First-principles data

Task: estimate the DFT (PBEsol) result for tetragonal BiGaIn6 (P4/mmm, tetragonal).
Answer: density of states within about 0.4 eV of the Fermi energy 0.451 states/eV per atom

Q: What does optB88-vdW give for a neutral missing silver atom in rhombohedral Sn2AgTeSe3 (R-3m, rhombohedral) (28-atom cell)?
A: The density of states within about 0.4 eV of the Fermi energy is 0.369 states/eV per atom.

Q: What does DFT (PBEsol) give for a lanthanum atom occupying a plutonium lattice site (6-fold site) in monoclinic Os3Pu5 (C2/c, monoclinic) (1 in 20)?
A: The density of states within about 0.4 eV of the Fermi energy is 2.750 states/eV per atom, the degree of spin polarisation around E_F is 75.55 %, the total spin moment m_s of the cell is 92.23 μB and the highest spin moment of any atom is 4.572 μB.

Q: What does r2SCAN+rVV10 give for an iodine atom occupying a tellurium lattice site (next to 3 Pd) in trigonal PdHfTe4 (P-3m1, trigonal) (1 in 16)?
A: The density of states within about 0.4 eV of the Fermi energy is 0.436 states/eV per atom.

Q: What does r2SCAN+rVV10 give for G-phase Al12Mn?
A: The density of states within about 0.4 eV of the Fermi energy is 0.282 states/eV per atom.

Q: What does GAM give for a tantalum atom occupying an yttrium lattice site in monoclinic Ag6YMg (C2/m, monoclinic) (1 in 4)?
A: The density of states within about 0.4 eV of the Fermi energy is 0.366 states/eV per atom.

Q: What does HISS give for a lithium atom occupying a silver lattice site in rhombohedral Ag2Ba3 (R-3, rhombohedral) (1 in 12)?
A: The density of states within about 0.4 eV of the Fermi energy is 0.863 states/eV per atom.

Task: estimate the r2SCAN meta-GGA result for tetragonal GaAl3Au2Cu2Ta16 (I422, tetragonal).
Answer: density of states within about 0.4 eV of the Fermi energy 0.615 states/eV per atom and energy of mixing ΔE_mix (reference states: Ta8CuAuGa2 and Ta8CuAuAl2, both in space group P422) -5.100 meV per atom

Task: estimate the r2SCAN+SOC result for an aluminum atom occupying a germanium lattice site in cubic HfGe (Fm-3m, cubic) (1 in 16).
Answer: density of states within about 0.4 eV of the Fermi energy 0.220 states/eV per atom

Q: What does HSE06 hybrid DFT give for monoclinic V3Mn2O8 (C2/m, monoclinic)?
A: The density of states within about 0.4 eV of the Fermi energy is 0.001 states/eV per atom and the highest spin moment of any atom is 4.347 μB.

Q: What does HISS give for an arsenic atom occupying a tin lattice site in cubic SnNbK2O6 (Fm-3m, cubic) (1 in 4)?
A: The density of states within about 0.4 eV of the Fermi energy is 0.262 states/eV per atom.

Task: estimate the r2SCAN meta-GGA result for a platinum atom occupying a nickel lattice site in hexagonal NiHf2AsP (P63/mmc, hexagonal) (1 in 6).
Answer: density of states within about 0.4 eV of the Fermi energy 0.233 states/eV per atom

Task: estimate the r2SCAN+rVV10 result for hexagonal Co6FeGe (P-6m2, hexagonal).
Answer: density of states within about 0.4 eV of the Fermi energy 0.956 states/eV per atom, degree of spin polarisation around E_F -67.99 % and highest spin moment of any atom 2.923 μB

Task: estimate the DFT-LDA result for hexagonal Al3Cu2Sc (P6/mmm, hexagonal).
Answer: density of states within about 0.4 eV of the Fermi energy 0.316 states/eV per atom

Task: estimate the r2SCAN meta-GGA result for the neutral platinum self-interstitial in orthorhombic Pt4Zr3Si4 (Immm, orthorhombic) (33-atom cell).
Answer: density of states within about 0.4 eV of the Fermi energy 0.366 states/eV per atom

Task: estimate the HSE06 hybrid DFT result for neutral antisite gallium on the hafnium sublattice (site 1 of 2) in hexagonal SnGaHf4N2 (P-6m2, hexagonal) (32-atom cell).
Answer: density of states within about 0.4 eV of the Fermi energy 0.301 states/eV per atom